According to DFT (PBEsol), the (110) surface of MnCoPtGa in F-43m (4.2 Å film) has a work function φ of 4.7 eV.

According to DFT (PBEsol), the (110) face of In2GeSTe2 in I4mm, #107 (5.9 Å film) has a work function φ of 4.1 eV.

At the DFT (PBEsol) level, the (110) face of VPd in Pnma, #62 (5.9 Å film) shows a work function φ of 4.6 eV.

At the r2SCAN meta-GGA level, a (010)-oriented slab of RuSnSe (about 9 Å thick (on the ordered crystal's own axes), with Te for the outermost Se) shows a work function φ of 4.5 eV.

At the DFT (PBEsol) level, the (010) face of PtAu4Ag in Cmc2_1, #36 (7.4 Å film) (remark: doubtful: the cells may differ in a second way, such as a distortion that only some of them made, so their differences needn't come from the stated change) shows a work function φ of 5.2 eV.

At the r2SCAN meta-GGA level, a 2D form of silicon monotelluride in P-3m1, #164 (2 layers) shows a work function φ of 3.8 eV.

At the rVV10 level, a sheet of TaMoS3Se in Pmc21 (1 layer) (remark: doubtful) shows a work function φ of 6.0 eV.

At the HSE06 hybrid DFT level, the (110) face of CaLaS2 in P4/mmm, #123 (17.2 Å film) shows a work function φ of 1.9 eV.

According to r²SCAN+D3(BJ)-ATM, the (11-20) face of Na2TaVSe4 in P-6m2, #187 (8.6 Å film) has a work function φ of 4.3 eV.

According to vdW-DF2, the (110) face of Y5PdAl4 in P4/mmm, #123 (7.5 Å film) has a work function φ of 3.9 eV.

According to WC, a neutral sulfur vacancy (site 6 of 6) in a sheet of TaSn3S6Se2 (36-atom cell) (remark: doubtful) has a work function φ of 5.2 eV.

According to r²SCAN+SOC, the (100) surface of Hf2Nb2CN2 in Imm2 (11.0 Å film) has a work function φ of 3.0 eV.

At the optB88-vdW level, a (100)-oriented slab of Ca2MgPt2 (about 9 Å thick, with Cd for the outermost Ca) shows a work function φ of 3.7 eV.

According to HSE06 hybrid DFT, Cl substituting for S (next to 1 Mo and 2 W) in a sheet of WMoS2Te2 (1 in 12) (remark: doubtful) has a work function φ of 3.5 eV.

According to HSE06 hybrid DFT, the (001) face of SrRh2As2 in P2_1/c, #14 (4.2 Å film) has a work function φ of 4.6 eV.

At the DFT (PBEsol) level, the (010) surface of HfTaNiSi2 in C2/m (5.7 Å film) shows a work function φ of 4.5 eV.

At the r²SCAN+SOC level, the (001) face of MgZrSb in I4/mmm, #139 (7.4 Å film) shows a work function φ of 3.4 eV.

At the HSE06 hybrid DFT level, the (001) surface of TiNiAl2 in Cmcm (6.2 Å film) shows a work function φ of 3.9 eV.

At the r2SCAN meta-GGA level, the (101) surface of HfTa5Mo4 in P4/mmm (9.5 Å film) shows a work function φ of 3.7 eV.

At the DFT-LDA level, the (100) face of MgNiSi in P4/nmm, #129 (5.8 Å film) shows a work function φ of 4.6 eV.

At the DFT (PBEsol) level, the (110) face of TiFe2Rh in F-43m, #216 (4.2 Å film) (remark: doubtful) shows a work function φ of 4.5 eV.

According to HSE06 hybrid DFT, a (100)-oriented slab of La3B2N4 (about 7 Å thick) has a work function φ of 2.8 eV.

According to DFT (PBEsol), the (100) face of ScGeO in P4/nmm, #129 (7.4 Å film) has a work function φ of 4.0 eV.

At the r²SCAN+D3(BJ) level, the (100) face of CaMgPt2Al in I-4m2, #119 (6.1 Å film) (remark: doubtful) shows a work function φ of 3.8 eV.